DFT results

AlPd6Te (No. 123) was studied in r2SCAN meta-GGA, where its elastic stiffness constant C33 equals 200.1 GPa, its elastic stiffness constant C44 equals 50.53 GPa, its VRH Poisson's ratio equals 0.371, its polycrystalline P-wave velocity equals 4.565 km/s, its polycrystalline transverse sound velocity equals 2.066 km/s and its Θ_D (elastic) equals 277.6 K.
Within PET-OMat-S (machine-learned potential), Sr2Cu2Cr2TeS5 (Pm) is found to have a volume per atom of 20.8 A^3/atom.
MnAu8Cu2 (No. 12) was studied in r2SCAN meta-GGA, where its volume per atom equals 16.3 A^3/atom.
BaMgAg2V2O8 (P-3) (-0.8% uniaxial strain along [0001]) was studied in PET-OMat-S (machine-learned potential), where its volume per atom equals 14.2 A^3/atom.
SrZn2YTe4 (P2/m) was studied in DFT (PBEsol), where its Θ_D (elastic) equals 181.8 K.
Within DFT (PBEsol), PtNi2Pb4 (R-3m) (on the lattice of PtNi2Sn4) is found to have a DOS near E_F (about ±0.2 eV) of 0.398 states/eV per atom.
MgCd4Zn3S8 (P3m1) was studied in SCAN, where its calculated band gap equals 1.71 eV.
Within PBEsol+DMFT, Nb2MnFeIr2Al2 (No. 115) is found to have a calculated band gap of 0.00 eV.
Within DFT (PBEsol), UFe2P2 (No. 129) is found to have a formation energy from the elements of -0.90 eV/atom.
PuF3 (P63/m) was studied in DFT (PBEsol) (remark: doubtful), where its calculated band gap equals 0.00 eV.
Within PBEsol+DMFT, V2MoS2Se4 (No. 156) is found to have a maximum dynamically screened moment of a d shell in the paramagnetic state of 0.567 μB, a largest instantaneous d-shell magnetic moment of 1.866 μB and a quasiparticle mass enhancement factor m*/m_b of 1.577.
In3Ga4P6As (Cm) was studied in optB88-vdW, where its electron effective mass m* equals 0.07 m0.